First-principles data

C8H22I6N2Sn2 [C2/c, No. 15] by r²SCAN+rVV10 shifted to the HSE06 gap => refractive index at 589 nm (along b) 2.17, refractive index at 589 nm (at 5° from a) 2.25, refractive index at 589 nm (nearly perpendicular to the ab plane) 2.36
ordered Sr0.5Ca0.5GeO3 [C2/c, No. 15] by r²SCAN shifted to the HSE06 gap => refractive index at 589 nm (at 33° from a) 1.73, refractive index at 589 nm (along b) 1.75, refractive index at 589 nm (at 41° from c) 1.77
lithium cerium copper sulfide (LiCeCuS3) [P21/m, No. 11] by r²SCAN shifted to the HSE06 gap => refractive index at 589 nm (along b) 2.57, refractive index at 589 nm (at 9° from c) 2.94, refractive index at 589 nm (nearly perpendicular to the bc plane) 3.01
ZnSe2O5 [C2/c, No. 15] by r²SCAN shifted to the HSE06 gap => refractive index at 589 nm (perpendicular to the ab plane) 1.85, refractive index at 589 nm (along b) 2.06, refractive index at 589 nm (along a) 2.12
silver nickel fluoride (Ag6NiF8) [R-3, No. 148] by r²SCAN+U shifted to the HSE06 gap => refractive index at 589 nm (across c) 1.91, refractive index at 589 nm (along c) 1.97
strontium rhodium oxide (SrRh2O4) [Pmmn, No. 59] by r²SCAN shifted to the HSE06 gap => refractive index at 589 nm (along a) 2.48, refractive index at 589 nm (along b) 2.21, refractive index at 589 nm (along c) 2.49
BaGa2Te4 [P4/nbm] by r²SCAN+rVV10 shifted to the HSE06 gap => refractive index at 589 nm (across c) 3.11, refractive index at 589 nm (along c) 3.47
C12H8Ag2FeN8 [C2/c] by r²SCAN+rVV10 shifted to the HSE06 gap => refractive index at 589 nm (nearly perpendicular to the ab plane) 1.91, refractive index at 589 nm (along b) 2.03, refractive index at 589 nm (at 8° from a) 2.06
Ba3OS2 [P-3m1, No. 164] by r²SCAN+rVV10 shifted to the HSE06 gap => refractive index at 589 nm (across c) 2.17, refractive index at 589 nm (along c) 2.20
C16H17AlBrNS [P-1, No. 2] by r²SCAN+rVV10 shifted to the HSE06 gap => refractive index at 589 nm (at 49° from b) 1.61, refractive index at 589 nm (at 18° from a) 1.91, refractive index at 589 nm (at 20° from c) 2.23
C30H24MnN4O8 [P-1] by r²SCAN+rVV10 shifted to the HSE06 gap => refractive index at 589 nm (at 53° from c) 1.54, refractive index at 589 nm (at 51° from c) 1.89, refractive index at 589 nm (at 45° from b) 2.05
lanthanum actinium chromium nitride (LaAcCrN4) [P21/m, No. 11] by r²SCAN shifted to the HSE06 gap => refractive index at 589 nm (along b) 2.76, refractive index at 589 nm (at 46° from c) 2.79, refractive index at 589 nm (at 26° from a) 2.87